DFT results

The $\mathrm{As_{Sb}}$ defect in Ti$_{6}$CSb (R-3) (site fraction 1/4) was studied in SevenNet-0 (machine-learned potential), where its substitutional energy equals -0.39 eV.
A slab cut parallel to the (10-10) plane of Mg$_{2}$Ir$_{3}$Sb (~8 Å thick, indexed on the ordered crystal's axes, outermost Mg replaced by In) was studied in DFT-LDA, where its work function Φ equals 4.79 eV.